DFT results

Crystal  Case  Functional  Remark  Result
β-Si3N4(0001) (θ_F = 6.0 nm⁻², θ_NH = 6.0 nm⁻²)  ligand transfer F* + AlCl2(CH3) → Cl* + AlFCl(CH3), which hands Cl to a top Si atom (originally bonded to 3 N and 1 F), 1.50 nm² supercell  HSE06-D3(BJ)//r²SCAN+rVV10  not checked against measurements  ΔE_ads before reaction (negative if bound) -0.99 eV; ΔE (separated reactants → separated products) 0.31 eV; ΔE_rxn (separated reactants → adsorbed products, before desorption) -0.69 eV; energy to desorb the gaseous product 1.00 eV
amorphous In-Ga-O with In:Ga = 1:5  O atom (bonded to 3 Ga at 1.83 to 2.01 Å), non-defective cell, melt-quench realization 3  r²SCAN  such values missed their lab check; a learned potential made the glass  ¹⁷O quadrupole coupling C_Q (eQV_zz/h) 5.21 MHz; electric field gradient asymmetry parameter 0.70
ligand redistribution RhH2Cl(g) + BH3(g) → RhH3(g) + BH2Cl(g)  -  ωB97X-D3(BJ)  -  length of the reacting Rh–Cl bond in the first reactant 2.18 Å; Mayer bond order of the first reactant's reacting rhodium–chlorine bond 1.04; atomic charge of Rh in the first reactant from Hirshfeld population analysis 0.34 e; length of the reacting B–H bond in the second reactant 1.20 Å; second-reactant Mayer bond order for the B–H bond that undergoes reaction 0.98; B Hirshfeld charge (reactant 2) 0.18 e
the reaction HfCp(NH)Cl* → HfCp(NH)* + Cl* on Hf/N-terminated HfN(100)  -  RPBE//rev-vdW-DF2  -  activation energy from the adsorbed reactant 0.73 eV